1. orthorhombic ordered Cd0.75Mg0.25S0.5Se0.5 in Cmmm, no. 65, -0.5% uniaxial strain along [010]: SOGGA11 calculated band-gap energy 0.34 eV